r²SCAN+D3(BJ) run on LiAg2PCl6 (R3), -1% biaxial strain in the (0001) plane finished: computed band gap = 3.34 eV
HSE06+D3 run on C20H16 (P-1), at 3 GPa finished: computed band gap = 3.63 eV
AM05 run on Fe4Cd3Ge (P4/mmm), on the lattice of Fe4Al3Ge finished: computed band gap = 0.00 eV
HSE run on Cs2RbHg12As9 (Cmmm) finished: computed band gap = 0.00 eV
GGA-PBEsol run on AgGaSe2 (P3m1), on the lattice of AgGaS2 finished: computed band gap = 0.00 eV [lab value: unstrained AgGaSe2 (chalcopyrite, I-42d): band gap = 1.74 eV (direct)]
DFT-LDA run on Pb2LiCuS2F2 (P-4m2) finished: computed band gap = 1.01 eV
rev-vdW-DF2 run on AuInSe2 (R-3m) finished: computed band gap = 0.00 eV
HSE06+D3(BJ) run on C6H4ClNO (P2_1), +2% biaxial strain in the (100) plane finished: computed band gap = 2.19 eV
HISS run on Co3AuNi4 (Cm) finished: computed band gap = 0.00 eV
HSE12 run on K4AuCuAsP (Cm) finished: computed band gap = 1.93 eV
GGA-PBEsol run on Li2Ba2AsBi (P-6m2) finished: computed band gap = 0.61 eV
GGA-PBEsol run on Pt5Cu3 (P4/mmm) finished: computed band gap = 0.00 eV